We ran HSE06 on rhombohedral As2S3 [R-3m, No. 166] and found that its calculated E_g^dir is 1.28 eV and its bandgap calculated with spin–orbit coupling (SOC) is 1.22 eV. In experiments on As2S3 (amorphous), the optical gap is 2.34 eV (optical absorption). In experiments on As2S3 (phase not stated), the smallest direct gap is 2.9 eV (single crystal, 10 K, strong direct-transition edge, optical absorption).
When C8H9NO3 [P21] is calculated with HSE06, the calculated E_g^dir is 3.40 eV and the bandgap calculated with spin–orbit coupling (SOC) is 3.40 eV.
We ran HSE06 on triclinic Sn2GeF6 [P-1, No. 2] and found that its calculated E_g^dir is 4.38 eV, its bandgap calculated with spin–orbit coupling (SOC) is 4.32 eV and its calculated lowest direct bandgap including spin-orbit interaction is 4.36 eV.
When orthorhombic C5H4Cl2N2O [Pna21, No. 33] is calculated with HSE06, the calculated E_g^dir is 5.00 eV and the bandgap calculated with spin–orbit coupling (SOC) is 4.98 eV.
We ran HSE06 on Pr3Si6N11 [P4bm] (remark: 4f levels left out) and found that its calculated E_g^dir is 4.07 eV.
We ran HSE06 on orthorhombic KLaZnS3 [Pnma, No. 62] and found that its calculated E_g^dir is 3.35 eV and its bandgap calculated with spin–orbit coupling (SOC) is 3.35 eV.
We ran r2SCAN on monoclinic Ca4GaNbO8 [P21/c, No. 14] and found that its calculated E_g^dir is 3.90 eV.
When IrPSe [Pbca] is calculated with HSE06, the calculated E_g^dir is 2.40 eV, the bandgap calculated with spin–orbit coupling (SOC) is 2.31 eV and the calculated lowest direct bandgap including spin-orbit interaction is 2.36 eV.
We ran r2SCAN+rVV10 on triclinic C9H12N2O6 [P1, No. 1] and found that its calculated E_g^dir is 3.33 eV.
We ran HSE06 on monoclinic KSmP4O12 [C2/c, No. 15] (remark: 4f levels left out) and found that its calculated E_g^dir is 7.45 eV.
We ran HSE06 on monoclinic SrTiRuO6 [P2, No. 3] and found that its calculated E_g^dir is 0.50 eV.
We ran HSE06 on LiInSiO4 olivine and found that its calculated E_g^dir is 5.10 eV and its bandgap calculated with spin–orbit coupling (SOC) is 5.08 eV.
When rhombohedral Rb3Ac3HfO8 [R-3m, No. 166] is calculated with HSE06, the calculated E_g^dir is 3.84 eV, the bandgap calculated with spin–orbit coupling (SOC) is 3.56 eV and the calculated lowest direct bandgap including spin-orbit interaction is 3.56 eV.
We ran r2SCAN+rVV10 on SbP2O6F2 [P-3] and found that its calculated E_g^dir is 0.70 eV and its bandgap calculated with spin–orbit coupling (SOC) is 0.59 eV.
When tetragonal CoNb2O6 [P42/mnm, No. 136] is calculated with HSE06, the calculated E_g^dir is 3.17 eV.
When B2 NaCl [Pm-3m, No. 221] is calculated with HSE06, the calculated E_g^dir is 5.99 eV and the bandgap calculated with spin–orbit coupling (SOC) is 5.43 eV. Experimentally, NaCl (phase not stated) has a band gap of 8.5 eV (approximate, exciton absorption not clearly separated, optical absorption). Experimentally, NaCl (rock-salt, Fm-3m) has a band gap of 8.5 eV (approximate).
We ran HSE06 on Rb2SrCaBr6 [P21/c] and found that its calculated E_g^dir is 5.89 eV, its bandgap calculated with spin–orbit coupling (SOC) is 5.71 eV and its calculated lowest direct bandgap including spin-orbit interaction is 5.71 eV.
When LaAgSn2Se4 [P2/m] is calculated with HSE06, the calculated E_g^dir is 1.24 eV, the bandgap calculated with spin–orbit coupling (SOC) is 1.02 eV and the calculated lowest direct bandgap including spin-orbit interaction is 1.19 eV.
When C18H12N6O4Zn [C2] is calculated with r2SCAN+rVV10, the calculated E_g^dir is 3.64 eV.
We ran HSE06 on monoclinic Rb2NaNp3S8 [Pc, No. 7] and found that its calculated E_g^dir is 1.60 eV.
When BaGdF5 [C2/c] is calculated with HSE06, the calculated E_g^dir is 9.28 eV.
When tetragonal CdZrWO6 [P42nm, No. 102] is calculated with HSE06, the calculated E_g^dir is 3.81 eV, the bandgap calculated with spin–orbit coupling (SOC) is 3.73 eV and the calculated lowest direct bandgap including spin-orbit interaction is 3.79 eV.
When monoclinic RbSnP2S7 [C2, No. 5] is calculated with HSE06, the calculated E_g^dir is 0.71 eV and the bandgap calculated with spin–orbit coupling (SOC) is 0.50 eV.
When orthorhombic MnP3O9 [P212121, No. 19] is calculated with HSE06, the calculated E_g^dir is 3.64 eV.